First-principles data

An Al_C center in rhombohedral boron carbide (Wyckoff position 3a (0, 0, 0)) was studied in HSE06, where its transition level above valence band (+1/0) equals 0.91 eV, its transition level below conduction band (+1/0) equals 1.62 eV, its transition level above valence band (0/-1) equals 1.92 eV and its transition level below conduction band (0/-1) equals 0.61 eV.
Within r²SCAN with HSE06 band edges, a V_Cd center in CdZnS2 [#33] (remark: further charges may be stable) is found to have an emission width at 300 K (electron capture at charge -1) of 0.32 eV.
A P_S center in tin(IV) sulfide [#227] was studied in r²SCAN with HSE06 band edges (remark: further charges may be stable), where its zero phonon line (hole capture at charge -1) equals 1.22 eV, its relaxation energy (hole capture at charge -1) equals 0.40 eV, its mean phonon energy (hole capture at charge -1) equals 22 meV, its lower bound on the Huang Rhys factor (hole capture at charge -1) equals 17.8, its classical barrier to nonradiative capture (hole capture at charge -1) equals 0.42 eV and its emission peak if radiative (hole capture at charge -1) equals 0.82 eV.
Within r²SCAN+rVV10, the (010) surface plane of LaY3As4 [#65] (top layer Y2As2, then LaYAs2) is found to have a work function of 4.18 eV.
Within r²SCAN, the (01-15) surface plane of Sc4S [#166] (top layer Sc, then Sc2S) is found to have a surface energy of 0.95 J/m².
Within r²SCAN+rVV10, the (11-2) surface plane of SrNi(CN)4·5H2O [#12] (top layer SrN2H2, then C2N2H3O2) is found to have a tensile surface stress averaged over directions of 0.4 N/m.
Within r²SCAN, the (100) surface of Cr2VTe4 [C2/m] (ending in half a plane of V over Te) is found to have a tensile surface stress averaged over directions of 0.2 N/m.
The (11-1) surface plane of Cd2Ge2AsP3 [#5] (top layer P, then Ge, from the bulk band edges) was studied in HSE06, where its electron affinity equals 4.17 eV.